r²SCAN run on CaSnSeO6 (space group P312, no. 149) (remark: without LO-TO splitting) finished: highest phonon wavenumber at q = 0 (without LO–TO splitting) = 681 1/cm
r²SCAN run on MgCd2PbSSe3 (space group Pm, no. 6), lattice fixed to that of MgCd2HgSSe3 (remark: without LO-TO splitting) finished: highest phonon wavenumber at q = 0 (without LO–TO splitting) = 366 1/cm
EAM (force field) run on FeCo3Pt2 (space group P2/m) (remark: without LO-TO splitting) finished: highest phonon wavenumber at q = 0 (without LO–TO splitting) = 280 1/cm
GGA-PBEsol run on ordered Mg0.75Cd0.25O (space group Pmmm, no. 47) (remark: without LO-TO splitting) finished: highest phonon wavenumber at q = 0 (without LO–TO splitting) = 564 1/cm
HSE run on K3In2Br5 (space group I4/mmm) (remark: without LO-TO splitting) finished: highest phonon wavenumber at q = 0 (without LO–TO splitting) = 133 1/cm
GGA-PBEsol run on GaB4As4Sb (space group Imm2, no. 44), lattice fixed to that of GaB4P4Sb (remark: without LO-TO splitting) finished: highest phonon wavenumber at q = 0 (without LO–TO splitting) = 752 1/cm
HSE run on HfTiAg (space group P4/nmm) (remark: without LO-TO splitting) finished: highest phonon wavenumber at q = 0 (without LO–TO splitting) = 291 1/cm
GGA-PBEsol run on MgHg2Zn3Se6 (space group P3m1, no. 156) (remark: without LO-TO splitting) finished: highest phonon wavenumber at q = 0 (without LO–TO splitting) = 307 1/cm
r²SCAN run on MgHg2TeSSe (space group P21) (remark: without LO-TO splitting) finished: highest phonon wavenumber at q = 0 (without LO–TO splitting) = 332 1/cm
HISS run on Au2Al2SeS3 (space group C2, no. 5), lattice fixed to that of Ag2Al2SeS3 (remark: without LO-TO splitting) finished: highest phonon wavenumber at q = 0 (without LO–TO splitting) = 449 1/cm
r²SCAN+D3(BJ) run on TaNb3Se2 (space group P4mm), -3% biaxial strain in the (001) plane (remark: without LO-TO splitting) finished: highest phonon wavenumber at q = 0 (without LO–TO splitting) = 256 1/cm
GGA-PBEsol run on CrCoGe (space group P63/mmc) (remark: without LO-TO splitting) finished: highest phonon wavenumber at q = 0 (without LO–TO splitting) = 300 1/cm